PET-OMAD-S+D3(BJ) (machine-learned potential) gives Sn2BiSbS5 (Cm) a mean atomic volume of 24.0 Å³ per atom.

vdW-DF-cx predicts that the (1 0 0) face of In2STe2 (Imm2) (8.7 Å film) has a CBM depth below vacuum of 4.17 eV.

HSE06 hybrid DFT predicts that B substituting for Al in NiAs-type AlAs (P63/mmc) (1 in 18) (remark: doubtful: it includes the strain energy of another functional's geometry) has a substitutional energy of 2.64 eV.

optB88-vdW gives a neutral vacancy on the Sn sublattice (V_Sn) in Sr2SbSnAs (P-1) (30-atom cell, from the pure elements) (remark: doubtful: it includes the strain energy of another functional's geometry) a ΔEf of 1.31 eV.

r2SCAN meta-GGA gives a neutral P-on-Ga antisite (P_Ga) in GaAl3P2As2 (Amm2) (32-atom cell, from the pure elements) a ΔEf of 2.89 eV.

EV93 gives the (11-20) surface of HgZn3S3Te (P3m1) (10.0 Å film) a CBM depth below vacuum of 3.55 eV.

TASK predicts that a Ca-for-Mg substitution (Ca_Mg) (site 1 of 2) in Mg3VO4 (Cmmm) (1 in 12) has a total spin moment per cell of 0.000 μB and a largest on-site spin moment of 2.678 μB.

HSE06 hybrid DFT predicts that an As-for-Cd substitution (As_Cd) in cadmium orthostannate (Pbam) (1 in 8) has a calculated widest gap in the density of states around EF of 1.649 eV and a calculated gap between the highest occupied and lowest unoccupied levels of 0.000 eV.